Computed values

intermetallic MnAu (space group P4/mmm) by PBEsol -> largest spin polarisation along any direction of a current that phonons alone scatter 0.00 %, size of the mean spin polarisation of a current that phonons alone scatter 0.00 %, phonon-limited resistivity at 300 K along the best direction 18.68 μΩ cm
CaTeO4 (space group Pbcn) by r²SCANh -> net magnetic moment 0.0 μB per atom